Calculated properties

| compound | space group | theory | result |
|---|---|---|---|
| CrMnPt6 | P4/mmm, No. 123 | DFT-r2SCAN | crystal density 17.80 g/cc; energy relative to competing phases 4 meV atom⁻¹; cohesive energy 5.52 eV/atom; total DOS at the Fermi energy 1.13 per eV per atom |
| Bi16O25 | I-42m, No. 121 | DFT-r2SCAN | crystal density 9.10 g/cc; energy relative to competing phases 45 meV atom⁻¹; cohesive energy 3.84 eV/atom |